DFT results

Hf2Pd2Cu2InAl in P-4m2 by r2SCAN -> R at λ = 450 nm 34 %, R at λ = 550 nm 42 %, R at λ = 633 nm 54 %, R at λ = 650 nm 56 %
NaB3H8 in Pmn21 by r²SCAN+rVV10 -> nearest-neighbour B–H distance 1.20 Å, nearest-neighbour Na–H distance 2.28 Å